With r²SCAN-L, we obtain for W4MoC5 (P-6m2) a D(E) averaged from about 0.2 eV below to about 0.2 eV above EF of 0.151 states/eV per atom. With DFT-r2SCAN, we obtain for trigonal AlHgSBr (P3m1) (remark: doubtful: it includes the strain energy of another functional's geometry) a formation energy of -0.95 eV per atom.